Simulation summary

crystal  system  method  remark  segregation energy at the most stable site, relative to a substitutional site in bulk CuAl₂ (negative = favorable segregation) [eV]
Ni substituting for Al at the (211) twin boundary in θ-CuAl2  one solute atom per 0.74 nm²  PBEsol  not checked against measurements  -0.78